Simulation summary

rev-vdW-DF2 gives the reaction SiF3I* → SiF3* + I* on Si-terminated NiSi2(111) a TS Si···I distance (bond cleavage) of 2.57 angstrom, a modulus of the imaginary harmonic frequency of the transition structure on a rigid slab of 54 cm⁻¹, a net atomic Bader charges summed over the adsorbate in the transition state of -0.26 e and a ΔE_ZPE‡ for the forward reaction of -0.02 eV.